Simulation summary

DFT-HSE06 run on PtTa2Te5Se (No. 8) (remark: doubtful: it includes the strain energy of another functional's geometry) finished: mixing energy relative to PtTa2Se6 and PtTa2Te6 in the C2/m structure = 7.019 meV atom⁻¹